Simulation summary

formula, system, functional, remark, result
thermal ALD growth of RuAl (RuO₄ → AlH₃(N(CH₃)₃)) on RuAl(110) with mixed Al/Ru termination, "doses: 10 Pa for 2 s then 100 Pa for 10 s, with 5 s purges", a mean-field microkinetic model on RPBE//rev-vdW-DF2 (worse than guessing on published processes), "this model missed its lab check; saturation is unsure, as dense layers rebuild the surface; the cycles deposit an excess of the co-reactant's metal, off the film's composition, with solid Al2O3 favoured; the co-reactant alone keeps depositing its own metal", net Al gain per ALD cycle at a substrate temperature of 400 °C 9.4e+06 atoms/nm²; net Ru gain per ALD cycle at a substrate temperature of 400 °C 0.59 atoms/nm²
"thermal ALD of Ni2Al3 on Al-terminated Ni2Al3(10-11) from Ni(dmap)2, then Al(C2H5)3", "doses: 10 Pa for 2 s then 100 Pa for 10 s, with 5 s purges, dmap: 1-dimethylamino-2-propoxide", a mean-field microkinetic model on r2SCAN+rVV10//rev-vdW-DF2 (worse than guessing on published processes), "this model missed its lab check; growth from the precursor alone may be false; the precursor already loosens a ligand as it lands; the model has no sink for the precursor's carbon, so any that stays limits growth; saturation is unsure, as dense layers rebuild the surface; no growth of Ni2Al3, with solid C favoured; that may be false, as this functional puts deposition too far uphill; not yet steady", net Al gain per ALD cycle at a substrate temperature of 100 °C 0.00 atoms/nm²; net Ni gain per ALD cycle at a substrate temperature of 100 °C 0.036 atoms/nm²
"thermal ALD of CuAl on Al/Cu-terminated η2-CuAl(001) (axes b < c < a) from Cu(P(CH3)3)Cp, then AlH(CH3)2", "doses: 10 Pa for 2 s then 100 Pa for 10 s, with 5 s purges", a mean-field microkinetic model on r2SCAN+rVV10//rev-vdW-DF2 (worse than guessing on published processes), "this model missed its lab check; the precursor already loosens a ligand as it lands; the model has no sink for the precursor's carbon, so any that stays limits growth; the cycles deposit an excess of the co-reactant's metal, off the film's composition, with solid Al4C3 favoured; the amount may depend on the film's assumed reach; the co-reactant alone keeps depositing its own metal", net Al gain per ALD cycle at a substrate temperature of 400 °C 940000 atoms/nm²; net Cu gain per ALD cycle at a substrate temperature of 400 °C 26 atoms/nm²
"thermal ALD of CuAl2 on Al-terminated θ-CuAl2(001) from Cu(P(CH3)3)Cp, then AlI3, then H2", "doses: 10 Pa for 2 s then 100 Pa for 10 s then 100 Pa for 10 s, with 5 s purges", a mean-field microkinetic model on RPBE//rev-vdW-DF2 (worse than guessing on published processes), "this model missed its lab check; the precursor already loosens a ligand as it lands; the model has no sink for the precursor's carbon, so any that stays limits growth; saturation is unsure, as dense layers rebuild the surface; no growth of CuAl2, with solid C favoured; that may be false, as this functional puts deposition too far uphill", net Al gain per ALD cycle at a substrate temperature of 200 °C 0.00 atoms/nm²; net Cu gain per ALD cycle at a substrate temperature of 200 °C 0.14 atoms/nm²
Co(acac)3/AlCl₃/H₂ thermal ALD process for CoAl on Al/Co-terminated CoAl(110), "doses: 10 Pa for 2 s then 100 Pa for 10 s then 100 Pa for 10 s, with 5 s purges, acac: acetylacetonate", a mean-field microkinetic model on optB88-vdW//rev-vdW-DF2 (worse than guessing on published processes), "this model missed its lab check; the model has no sink for the precursor's carbon, so any that stays limits growth; self-limited growth, off the film's composition, with solid Al2O3 favoured", net Al gain per ALD cycle at a substrate temperature of 400 °C 0.039 atoms/nm²; net Co gain per ALD cycle at a substrate temperature of 400 °C 0.39 atoms/nm²
"thermal ALD of Al3Ti on Al-terminated Al3Ti(110) from TiCpCl3, then AlH(CH3)2", "doses: 10 Pa for 2 s then 100 Pa for 10 s, with 5 s purges", a mean-field microkinetic model on rev-vdW-DF2 (worse than guessing on published processes), "this model missed its lab check; the model has no sink for the precursor's carbon, so any that stays limits growth; the cycles deposit an excess of the co-reactant's metal, with solid C favoured; the co-reactant alone keeps depositing its own metal", net Al gain per ALD cycle at a substrate temperature of 100 °C 1.1 atoms/nm²; net Al gain per ALD cycle at a substrate temperature of 200 °C 530 atoms/nm²; net Al gain per ALD cycle at a substrate temperature of 300 °C 52000 atoms/nm²
Ni(tmeda)Cl₂/purge/Al(CH₃)₃/purge thermal ALD process for NiAl on NiAl(100) (Al termination), "doses: 10 Pa for 2 s then 100 Pa for 10 s, with 5 s purges, tmeda: tetramethylethylenediamine", a mean-field microkinetic model on r2SCAN+rVV10//rev-vdW-DF2 (worse than guessing on published processes), "this model missed its lab check; growth from the precursor alone may be false; the precursor already loosens a ligand as it lands; the model has no sink for the precursor's carbon, so any that stays limits growth; the precursor may be bound too weakly, as this method favours another spin; saturation is unsure, as dense layers rebuild the surface; no growth of NiAl, with solid C favoured; that may be false, as this functional puts deposition too far uphill; the co-reactant alone keeps depositing its own metal", net Al gain per ALD cycle at a substrate temperature of 300 °C 0.77 atoms/nm²; net Ni gain per ALD cycle at a substrate temperature of 300 °C 0.00 atoms/nm²
"thermal ALD of ZrAl3 on Al-terminated D023-ZrAl3(110) from Zr(N(CH3)2)4, then Al(CH3)3, then H2", "doses: 10 Pa for 2 s then 100 Pa for 10 s then 100 Pa for 10 s, with 5 s purges", a mean-field microkinetic model on RPBE//rev-vdW-DF2 (worse than guessing on published processes), "this model missed its lab check; growth from the precursor alone may be false; the model has no sink for the precursor's carbon, so any that stays limits growth; saturation is unsure, as dense layers rebuild the surface; the cycles deposit an excess of the co-reactant's metal, with solid C favoured; the co-reactant alone keeps depositing its own metal", net Al gain per ALD cycle at a substrate temperature of 400 °C 23 atoms/nm²; net Zr gain per ALD cycle at a substrate temperature of 400 °C 0.00 atoms/nm²
"thermal ALD of TiAl on Al-terminated γ-TiAl(110) from Ti(N(CH3)2)2Cl2, then Al(C2H5)3", "doses: 10 Pa for 2 s then 100 Pa for 10 s, with 5 s purges", a mean-field microkinetic model on RPBE//rev-vdW-DF2 (worse than guessing on published processes), "this model missed its lab check; growth from the precursor alone may be false; the model has no sink for the precursor's carbon, so any that stays limits growth; saturation is unsure, as dense layers rebuild the surface; no growth of TiAl, with solid C favoured; that may be false, as this functional puts deposition too far uphill; the co-reactant alone keeps depositing its own metal; not yet steady", net Al gain per ALD cycle at a substrate temperature of 400 °C 0.22 atoms/nm²; net Ti gain per ALD cycle at a substrate temperature of 400 °C 0.00 atoms/nm²
"thermal AB-cycle ALD of Al₃Ta (A = TaI₅, B = Al(CH₃)₃) on Al-terminated Al₃Ta(110)", "doses: 10 Pa for 2 s then 100 Pa for 10 s, with 5 s purges", a mean-field microkinetic model on r2SCAN+rVV10//rev-vdW-DF2 (worse than guessing on published processes), "this model missed its lab check; growth from the precursor alone may be false; saturation is unsure, as dense layers rebuild the surface; no growth of Al3Ta, with solid TaC favoured; that may be false, as this functional puts deposition too far uphill; the amount may depend on the film's assumed reach; the co-reactant alone keeps depositing its own metal; not yet steady", net Al gain per ALD cycle at a substrate temperature of 300 °C -0.0071 atoms/nm²